BeTe in P42/mnm
functional: r²SCAN
energy above the hull (EAH): 70 meV atom⁻¹
cohesion energy: 3.43 eV atom⁻¹
ρ: 4.77 g cm⁻³
SOC-corrected formation energy: -0.384 eV atom⁻¹
experiment: BeTe (F-43m): cohesive energy 661 kJ/mol (heats of formation); BeTe (zincblende, F-43m): density 5.09 g/cm³ (calculated density)